Computed values

We ran transition-state theory on rev-vdW-DF2//r²SCAN+rVV10 on the reaction HfCp(NMe2)3 → C11H22HfN3* + H* (by C-H scission; HfCp(NMe2)3 = (cyclopentadienyl)tris(dimethylamido)hafnium) at a full inhibitor layer of pyridine (bound by pyridine → C5H4N* + ½ H2; 4.7 per nm²) on bare W(110) (1.48 nm² cell, gas at 10 Pa) (remark: not checked against measurements; a product has no bond to the surface, and might desorb; with estimated vibrations) and found that its log10 of the reverse rate constant in s⁻¹ (250 °C) is -1.8.
When the reaction Ru(dmbd)(CO)3 → Ru(dmbd)(CO)2* + CO* (Ru(dmbd)(CO)3 = tricarbonyl(2,3-dimethylbutadiene)ruthenium) on Mo(110) with a (2×1) array of threefold-coordinated O adatoms at a coverage of 0.5 ML (supercell area 1.12 nm², p_gas = 10 Pa) is calculated with transition-state theory on optB88-vdW//r²SCAN+rVV10 (remark: r2SCAN+rVV10 missed its lab check on sticking probabilities; the product is barely a minimum), the log10 of the reverse rate constant in s⁻¹ (250 °C) is 12.5.
When the reaction PC4H11O3* + PC4H10O3* → P2C8H19O5* + H2O* at a full inhibitor layer of butylphosphonic acid (bound by BuPO3H2 → PC4H10O3* + ½ H2; 5.7 per nm²) on Ru(0001) (clean surface) (lateral cell area: 1.57 nm²) is calculated with transition-state theory on r²SCAN+rVV10 (remark: this method missed its lab check on layers' densities and losses; a lower path may exist; other bonds change too; the products may lie far above their lowest places), the log10 of the reverse rate constant in s⁻¹ (250 °C) is 7.3.
We ran transition-state theory on r²SCAN+rVV10 on the reaction MoCp2H2 → MoH2(C5H5)* + C5H5* (MoCp2H2 = bis(cyclopentadienyl)dihydridomolybdenum) on clean (100)-oriented TiN surface (supercell area 1.16 nm², p_gas = 10 Pa) (remark: this method missed its lab check on sticking probabilities; a higher saddle may lie on the way; crowded by its periodic images) and found that its log10 of the reverse rate constant in s⁻¹ (250 °C) is 10.4.
When the reaction [C6H5S]* + HfCl4 → Cl* + [C6H5S]HfCl3 at a full inhibitor layer of benzenethiol (bound by PhSH + OH* → C6H5S* + H2O; 4.2 per nm²), less one molecule per cell, on OH-terminated amorphous HfO2 (6.7 OH nm⁻²) (supercell area 1.19 nm², p_gas = 10 Pa) is calculated with transition-state theory on r²SCAN+rVV10 (remark: not checked against measurements; from a constrained structure, not a true saddle; in the adsorbed product the ligand only bridges to the surface; one patch of a glass that a learned potential made; the products lie above the transition state; with estimated vibrations), the log10 of the reverse rate constant in s⁻¹ (250 °C) is 10.6.
When the reaction O-H* + Mo(NMe2)4 → O-Mo(NMe2)3* + HNMe2 (Mo(NMe2)4 = tetrakis(dimethylamido)molybdenum) at a full inhibitor layer of bis(dimethylamino)dimethylsilane (bound by SiMe2(NMe2)2 + H* → SiC4H12N* + C2H7N; 1.8 per nm²) on amorphous Al2O3 with 7.2 OH per nm² (1.11 nm² cell, gas at 10 Pa) is calculated with transition-state theory on HSE06-D3(BJ)//r²SCAN+rVV10 (remark: not checked against measurements; from a constrained structure, not a true saddle; its electronic state is in doubt; one patch of a glass that a learned potential made; the slab has a lower form; with estimated vibrations), the log10 of the reverse rate constant in s⁻¹ (250 °C) is 12.3.